| Formula | Case | Theory | Remark | Result |
|---|---|---|---|---|
| freestanding (001)-oriented monoclinic Hf0.5Zr0.5O2 (P21/c) thin film with a thickness of 6 cation layers | alternating Hf and Zr planes, 4 H2O adsorbed per 27 Å² cell on each surface | r2SCAN+rVV10 | not checked against measurements; some molecules are loosely bound and turn easily; sensitive to the arrangement of H | mean Bader charge of H2O bound to no cations (at the face with the higher vacuum level) 0.00 e; average cation–H2O bond length for H2O coordinated to 1 cation on the higher-vacuum-level face 2.32 Å; atoms-in-molecules (AIM) charge averaged over H2O species bonded to 1 cation on the face with the higher-lying vacuum level 0.00 e |
| a free-standing (010) film of 6 cation layers cut from monoclinic (P21/c) ZrO2 | with 3 H2O taken up on each face per 27 Å² cell | r2SCAN+rVV10 | not checked against measurements | average Bader charge q of non-cation-bound H2O at the surface -0.01 e |
| a free-standing (001) film of 6 cation layers cut from monoclinic (P21/c) HfO2 | with 3 H2O taken up on each face per 26 Å² cell | r2SCAN+rVV10 | not checked against measurements | average Bader charge q of non-cation-bound H2O at the surface 0.00 e; average bond length of surface H2O bonded to 1 metal atom 2.34 Å; mean Bader charge qB of surface H2O ligands bound to 1 metal centre 0.00 e |
| (-201)-oriented freestanding β-Ga2O3 (C2/m) film 6 cation layers thick | Miller indices referred to a 12.2 × 3.0 × 5.8 Å cell, 2×1 surface cell, 6 H2O adsorbed per 45 Å² cell on each surface | r2SCAN+rVV10 | not checked against measurements | average Bader charge q of non-cation-bound H2O at the surface 0.00 e |